ZrNbPd12Sb2 (I4/mmm, #139), uniaxial [100] strain of +1.6%
functional: PBEsol
density of states within about 0.4 eV of the Fermi energy: 0.491 states/eV per atom
ΔE vs. the undeformed cell: 1.617 meV per atom
σ (uniaxial, tension positive): 2.164 GPa

Ag2ZnAlTe4 (Aem2, #39)
functional: OFR2
density of states within about 0.4 eV of the Fermi energy: 0.446 states/eV per atom

Fe3Co4Mn3 (P3m1, #156)
functional: MACE-MPA-0 (machine-learned potential)
polycrystalline shear modulus in the Voigt-Reuss-Hill approximation: 82.23 GPa
Young's modulus (Voigt–Reuss–Hill average): 208.0 GPa
elastic stiffness c11: 283.5 GPa
elastic stiffness c12: 120.1 GPa
elastic stiffness c13: 53.12 GPa
elastic stiffness c33: 307.8 GPa

CsNa2AsSe4 (I-42m, #121)
functional: SCAN+rVV10
volume per atom: 31.3 Å³ per atom

SnS2O8 (C2/m, #12), external pressure of 1 GPa
functional: G0W0+BSE
binding energy of the first direct exciton: 1.204 eV
RI at 589 nm (incl. excitons): 1.705

TaV6 (I4/mmm, #139), constrained to the TaNb6 lattice
functional: HISS
remark: doubtful: this method may have relaxed the cell to another structure than the given one
density of states within about 0.2 eV of the Fermi energy: 0.789 states/eV per atom

ordered In0.2Ga0.6Al0.2Sb (Cm, #8), uniaxial [1-100] strain of +1.5%
functional: r2SCAN
ΔE vs. the undeformed cell: 1.559 meV per atom
σ (uniaxial, tension positive): 1.157 GPa

ordered In0.5Ga0.25Al0.25N (Amm2, #38)
functional: PBEsol
volume per atom: 13.0 Å³ per atom

C4H4GaI3N2 (P-1), +0.8% biaxial strain in the (001) plane
functional: r2SCAN+D3(BJ)
largest H–ligand distance in the first coordination shell: 1.083 Å
strain component in the direction normal to (001): -0.439 %

C14H4Br10 (P-1, #2), external pressure of 3 GPa
functional: HSE06+D3
m_e*: 0.61 mₑ

C6H8O4 (P1), at 4 GPa
functional: rVV10
remark: doubtful
orientationally averaged effective hole mass (harmonic average): 4.157 mₑ

Fe3Pd8 (C2/m)
functional: r2SCAN
density of states within about 0.4 eV of the Fermi energy: 0.632 states/eV per atom
spin polarisation of the electronic states near the Fermi level: -43.96 %
polycrystalline shear modulus in the Voigt-Reuss-Hill approximation: 61.33 GPa
Young's modulus (Voigt–Reuss–Hill average): 165.5 GPa
largest local magnetic moment (spin contribution): 3.548 μB
Hill-averaged Poisson ratio: 0.349